Simulation summary

AgAlCuTi in F4̄3m
functional: TM
calculated VBM–CBM gap: 0.00 eV

Ge₂Ir in Fm3̄m, neutral Ge vacancy (VGe), periodic cell with 24 atoms
functional: HSE06
DOS within ~0.4 eV of E_F: 0.409 states/eV per atom

CaSc2Zn9 in C2/m
functional: BLYP
DOS within ~0.4 eV of E_F: 0.590 states/eV per atom

B₂Fe₆Ge in Immm, C at the B position (CB) (next to 1 B and 8 Fe), 1-in-8 replacement
functional: HSE06
DOS within ~0.4 eV of E_F: 0.271 states/eV per atom
degree of spin polarisation around E_F: -20.67 %
total magnetic moment per cell: 67.97 μ_B
largest on-site spin moment: 3.089 μ_B

Au2In2BiSb in P-4m2
functional: HSE06
DOS within ~0.4 eV of E_F: 0.326 states/eV per atom

rock-salt indium(II) selenide
functional: PBEsol
average volume per atom: 24.4 Å³/atom

Cl₅Fr₂MoO (100) surface in I4mm, slab thickness = 14.5 Å
functional: BEEF-vdW
E_vac − E_CBM: 4.88 eV

As₂CuY in C2/m, neutral O interstitial (Oᵢ), relative to the pure elements, supercell of 32 atoms
functional: HSE06
remark: doubtful: it includes the strain energy of another functional's geometry
defect formation enthalpy ΔH_f: -1.85 eV

CoCu₅Sn₆ (112̄0) surface in R3̄, slab thickness = 7.0 Å
functional: r2SCAN
surface formation energy: 1.00 J/m2

Al₂InZn₂ in I4/mmm
functional: r2SCAN
E_f: 0.07 eV/atom

KScO2 in P63/mmc
functional: SG4
calculated smallest direct gap: 4.223 eV

Pt3Au2 in R-3m, (0001) surface, 11.6 Å film
functional: PBEsol
surface formation energy: 1.68 J/m2

AgAlSeTe in I2₁2₁2₁
functional: PBEsol
electron effective mass: 0.10 m₀

Al₅N₆Sc (101̄0) surface in P31m, slab thickness = 14.3 Å
functional: HLE16
ionization potential: 6.91 eV

Rh₂Sn₄Zn (101̄1) surface in R3̄m, slab thickness = 7.4 Å
functional: HSE06
DOS within ~0.2 eV of E_F: 0.401 states/eV per atom

CdHgSTe in Cc
functional: Stillinger-Weber (force field)
average volume per atom: 29.0 Å³/atom